Simulation summary

Task: estimate the r2SCAN result for an O vacancy with added NH near the interface of amorphous HfO2 on amorphous SiO2 (0.3 Å into the amorphous HfO2 from interface 1) (remark: one site in one model; not checked against measurements).
Answer: binding energy (positive if bound) relative to a free NH radical (charge +1 before and after) 4.90 eV and binding energy (positive if bound) relative to a free NH radical (charge 0 before and after) 6.26 eV